r²SCAN-D4//ωB97X-D3(BJ) gives the pre-reaction complex of the gas-phase protolysis PtClF(CO)2 + HF → PtF2(CO)2 + HCl (singlet) (remark: not checked against measurements) a ΔH_298 with respect to the isolated reactants of -42.0 kJ/mol.
ωB97M-V//ωB97X-D3(BJ) predicts that the reactant complex of the gas-phase oxidative addition Ir(Me-amd)(CO)2 + H2O → IrH(Me-amd)(OH)(CO)2 (singlet; Me-amd: N,N'-dimethylacetamidinate) (remark: not checked against measurements) has a ΔH_298 with respect to the isolated reactants of -23.9 kJ/mol.